DFT results

[HSE03] luzonite-type In0.75Ga0.25As (P-43m), neutral Ga-on-As antisite (Ga_As), 32-atom cell (remark: doubtful): total magnetization of the cell = 2 μ_B
[DFT-HSE06] In2AlAs3 (P3m1), (11-20) surface, 8.5 Å film: calculated minimum vertical band gap = 1.721 eV
[DFT-PBE] Al2PSb (P3m1): polycrystalline shear modulus in the Voigt-Reuss-Hill approximation = 34.75 GPa, VRH-averaged elastic modulus E = 87.65 GPa, elastic constant C11 = 111.1 GPa, elastic constant C12 = 39.24 GPa, elastic constant C13 = 29.51 GPa, elastic constant C33 = 132.4 GPa
[DFT (LDA)] NbW2S3Se3 (Cm): density of states N(E) averaged over approximately EF ± 0.2 eV = 0.345 states/eV per atom
[HSE06+D3(BJ)] AgP2 (P21/c), (100) facet, 11.3 Å film: calculated minimum vertical band gap = 1.761 eV
[vdW-DF-C09] NiTiTa2O8 (Imm2), W substitutional on Ta (W_Ta) (site 2 of 2), 1 in 6 (remark: doubtful: it includes the strain energy of another functional's geometry): substitution energy E_sub = 2.66 eV
[PET-OMAD-S (machine-learned potential)] BaAl2P2 (P63/mmc), Ge substitutional on P (Ge_P), 1 in 12: substitution energy E_sub = 1.49 eV
[DFT-PBE] Si3CGe2 (Cm), neutral Ge interstitial (Ge_i), 36-atom cell, from the pure elements: defect formation energy = 2.40 eV